Calculated properties

Compound  Space group  Functional  E(VB) − E(VB−1) in the spin channel of the valence-band maximum [eV]
monoclinic Na1 S4 Ti1 V1  Cm  r2SCAN meta-GGA  0.03
monoclinic Mg2 O6 Ta1 V1  P2$_1$/m  r²SCAN+U  0.00